Calculated properties

Task: estimate the PBEsol result for the Ru-decorated Σ3(110) twist GB in bcc-Mo (number of solute atoms per unit GB area = 1.19 nm⁻²) (remark: the same calculation in r2SCAN missed its lab check).
Answer: most negative segregation energy among the sites, from the most stable site in bulk Mo (negative = attractive) -0.40 eV

Task: estimate the r2SCAN result for H diffusion along the coincidence interface of Mo(001) with TiN(001) (near-coincidence 8:9 cell, rotated through 45°, TiN layer under -0.7% and -0.7% in-plane strain) (remark: this method missed its lab check; an idealized interface).
Answer: solute segregation energy from the preferred site in bulk molybdenum (negative for binding) -0.74 eV